First-principles data

When HfZr5Al6 in Imm2 (close pair) is calculated with r2SCAN+SOC, the density of states N(E) averaged over approximately E_F ± 0.4 eV is 0.687 states/eV per atom.
When La4PdPS2 in P2/m is calculated with LAK, the density of states N(E) averaged over approximately E_F ± 0.4 eV is 0.614 states/eV per atom.
We ran MS2 on Zr at the W position (ZrW) in orthorhombic WMoGe2Si2 in Amm2, no. 38 (1 out of 6) and found that its density of states N(E) averaged over approximately E_F ± 0.4 eV is 0.238 states/eV per atom.
We ran PBEsol on a neutral O vacancy in Ti5O in C2/c (36-atom cell) and found that its density of states N(E) averaged over approximately E_F ± 0.4 eV is 0.936 states/eV per atom.
When rhombohedral MnPdTe in R3m, no. 160 is calculated with rMS-RPBEl, the density of states N(E) averaged over approximately E_F ± 0.4 eV is 0.158 states/eV per atom and the largest local spin magnetic moment μ_spin is 4.254 Bohr magnetons.
When a neutral Hf-site vacancy (VHf) in tetragonal Hf2ZrPd9 in P4/mmm, no. 123 (24-atom supercell) is calculated with optB88-vdW (remark: doubtful: the average over energy may be far from the value at the Fermi level itself, and can even change the other way), the density of states N(E) averaged over approximately E_F ± 0.4 eV is 0.488 states/eV per atom.
When a neutral Ag-site vacancy (VAg) (next to 6 Ag and 6 Cu) in trigonal Ag2Cu2Al in P3m1, no. 156 (40-atom supercell) is calculated with r2SCAN, the density of states N(E) averaged over approximately E_F ± 0.4 eV is 0.271 states/eV per atom.
We ran HSE06 on a neutral W-site vacancy (VW) in rhombohedral ordered W1.5Mo1.5Al in R32, no. 155 (32-atom supercell) and found that its density of states N(E) averaged over approximately E_F ± 0.4 eV is 0.392 states/eV per atom.
When monoclinic FeNi3B2 in C2, no. 5 is calculated with r2SCAN, the density of states N(E) averaged over approximately E_F ± 0.4 eV is 0.558 states/eV per atom, the spin polarization around the Fermi energy is -32.96 % and the largest local spin magnetic moment μ_spin is 2.612 Bohr magnetons.
We ran HSE12s on orthorhombic Mn2Fe2PdNi in Amm2, no. 38 and found that its density of states N(E) averaged over approximately E_F ± 0.4 eV is 0.343 states/eV per atom, its spin polarization around the Fermi energy is -46.14 % and its largest local spin magnetic moment μ_spin is 4.000 Bohr magnetons.
We ran MS0 on tetragonal Ba2Au5Sb3 in P-4m2, no. 115 and found that its density of states N(E) averaged over approximately E_F ± 0.4 eV is 0.331 states/eV per atom.
We ran HSE06 on Ga at the Zn position (GaZn) in orthorhombic La3ZnO6 in Cmc2_1, no. 36 (1 out of 4) and found that its density of states N(E) averaged over approximately E_F ± 0.4 eV is 0.447 states/eV per atom.
We ran rMS-RPBEl on a neutral C interstitial defect (C_i) in orthorhombic NiCu11Sn4 in Pmm2, no. 25 (32-atom supercell) and found that its density of states N(E) averaged over approximately E_F ± 0.4 eV is 0.270 states/eV per atom.
We ran r2SCAN on orthorhombic RuCo3Ni3Zn in Fmm2, no. 42 and found that its density of states N(E) averaged over approximately E_F ± 0.4 eV is 0.885 states/eV per atom, its spin polarization around the Fermi energy is -27.39 % and its largest local spin magnetic moment μ_spin is 1.904 Bohr magnetons.
We ran r2SCAN on Cu at the Co position (CuCo) in hexagonal Mo2Rh3Co3 in P-6m2, no. 187 (1 out of 9) and found that its density of states N(E) averaged over approximately E_F ± 0.4 eV is 0.690 states/eV per atom, its spin polarization around the Fermi energy is 0.63 %, its net spin magnetic moment per cell is 10.26 Bohr magnetons and its largest local spin magnetic moment μ_spin is 1.606 Bohr magnetons.
When TaNb14Rh in P4/mmm is calculated with HISS, the density of states N(E) averaged over approximately E_F ± 0.4 eV is 0.959 states/eV per atom.
We ran mBEEF on Mg substituting for Ti in TiWMn4 in F-43m (1 in 4) and found that its density of states N(E) averaged over approximately E_F ± 0.4 eV is 1.228 states/eV per atom.
When hexagonal TiIrGe in P-6m2, no. 187 is calculated with HSE06, the density of states N(E) averaged over approximately E_F ± 0.4 eV is 0.479 states/eV per atom.
When tetragonal ZrTiSn in P4/nmm, no. 129 is calculated with r2SCAN, the density of states N(E) averaged over approximately E_F ± 0.4 eV is 0.881 states/eV per atom.
We ran r2SCAN on a neutral Ag vacancy in Ba2CoAgN in P4/mmm (30-atom cell) and found that its density of states N(E) averaged over approximately E_F ± 0.4 eV is 0.515 states/eV per atom.
When HfNi2Si2 in I4/mmm is calculated with PBEsol, the density of states N(E) averaged over approximately E_F ± 0.4 eV is 0.564 states/eV per atom.
We ran HSE06 on monoclinic Pb2Sn4ZnHgSe8 in C2/m, no. 12 and found that its density of states N(E) averaged over approximately E_F ± 0.4 eV is 0.121 states/eV per atom.
When Pb at the Ag position (PbAg) in cubic Ag3Te in Pm-3m, no. 221 (1 out of 24) is calculated with AM05, the density of states N(E) averaged over approximately E_F ± 0.4 eV is 0.222 states/eV per atom.
We ran PBEsol on triclinic Sc3Ir6Al2Ga19 in P1, no. 1 (two widely spaced dopants) and found that its density of states N(E) averaged over approximately E_F ± 0.4 eV is 0.420 states/eV per atom.